CdBaPF (100) surface (space group No. 129), 8.7 Å thick film by PBE -> E$_{surf}$ 0.58 J/m^2
SnCu$_{3}$ (0001) surface (space group No. 194), 8.5 Å thick film by MACE-MPA-0 (machine-learned potential) -> E$_{surf}$ 0.84 J/m^2
Al$_{2}$ScInO$_{6}$ (001) surface (space group No. 14), 5.1 Å thick film by r2SCAN -> E$_{surf}$ 1.13 J/m^2
NiPt$_{3}$Si$_{4}$ (010) surface (space group No. 11), 3.5 Å thick film by PBEsol -> E$_{surf}$ 1.46 J/m^2
ferroelectric sodium nitrite (110) surface, 8.9 Å thick film by r2SCAN -> E$_{surf}$ 0.17 J/m^2
CuBa$_{2}$O$_{3}$ (010) surface (space group No. 71), 8.2 Å thick film by PBEsol -> E$_{surf}$ 0.69 J/m^2
Ru$_{3}$NbTa$_{2}$ (110) surface (space group No. 123), 4.3 Å thick film by PW91 (remark: doubtful: it includes the strain energy of another functional's geometry) -> E$_{surf}$ 2.38 J/m^2
Cr3S4 (space group C2/m), (001) surface, 5.2 Å film by PET-OMat-S (machine-learned potential) (remark: not the ground state) -> E$_{surf}$ 0.98 J/m^2
NiCo$_{2}$Fe$_{3}$ (100) surface (space group No. 65), 5.7 Å thick film by PBE (remark: doubtful: it includes the strain energy of another functional's geometry) -> E$_{surf}$ 2.58 J/m^2
Sc$_{5}$YN$_{6}$ (100) surface (space group No. 12), 4.8 Å thick film by PET-OMat-S (machine-learned potential) -> E$_{surf}$ 2.89 J/m^2
Mg$_{3}$Pd (111) surface (space group No. 221), 9.6 Å thick film by PBEsol -> E$_{surf}$ 0.91 J/m^2
TaNb3V2C6 (space group C2/m), (100) surface, 13.8 Å film by PBEsol -> E$_{surf}$ 3.28 J/m^2